DFT results

Compound  Space group  System  Functional  Remark  Result
CuPt-ordered InAs₀.₅Sb₀.₅  R3m, No. 160  (112̄0) facet, film thickness 6.6 Å  vdW-DF-C09  -  VBM depth below vacuum 4.7 eV
trirutile lithium hexafluorotitanate  -  -  DFT (PBE)  -  calculated largest spacing between adjacent energy levels near the Fermi level 4.515 eV; calculated E_gap (HOMO-LUMO) 4.515 eV
Sr-La compound SrLa  P6̄m2, No. 187  -  SevenNet-0 (machine-learned potential)  without LO-TO splitting  highest Γ-point phonon frequency 77 1/cm
CdI2-type vanadium(IV) telluride  -  isolated sheet, 5-layer-thick film  PBE+D3(BJ)  -  magnetization M 0.2 μB/atom
Li-Pt-Pb compound Li₆PtPb₂  P6̄2m, No. 189  -  DFT (PBEsol)  -  cell parameter a 7.767 angstrom; length of lattice vector c 3.136 angstrom
D019 WIr₃  -  (0001) facet, film thickness 8.8 Å  rev-vdW-DF2  doubtful: it includes the strain energy of another functional's geometry  surface energy σ 3.1 J/m²
In5P4As  Imm2  (100) surface, 6.4 Å film  DFT (PBE)  -  surface energy σ 0.6 J/m²
YRu2Si2  I4/mmm  (100) surface, 4.1 Å film  DFT (PBEsol)  -  work function 4.4 eV
MgCdZn4O6  P1  Mn substituting for Zn (site 4 of 4), 1 in 8  r2SCAN meta-GGA  -  cell spin magnetic moment 5 μ_B; maximum local spin moment 3.998 μ_B
TiGeO₄  Cmmm, No. 65  -  PBEsol0  -  calculated largest spacing between adjacent energy levels near the Fermi level 3.514 eV; calculated E_gap (HOMO-LUMO) 3.514 eV
magnesium sulphide  P6₃mc, No. 186  (101̄0) facet, film thickness 7.0 Å  HSE06@PBE  -  calculated smallest valence-to-conduction band gap at the same k-point 3.872 eV
Fe-Co-Pd compound Fe₂CoPd  P4/mmm, No. 123  Al-on-Fe substitution (Al(Fe)), substituted fraction x = 1/16  PET-OMat-S (machine-learned potential)  -  ΔE_sub -1.5 eV